Calculated properties

LAK run on B interstitial in an electrode/dielectric/electrode stack of amorphous HfO₂ between TiN(001), interface 1, 1.3 Å from the electrode's surface plane, 8.6×10¹³ /cm² (remark: one site in one model; not checked against measurements) finished: formation energy at the electrode's Fermi level (against α-rhombohedral B) = 2.21 eV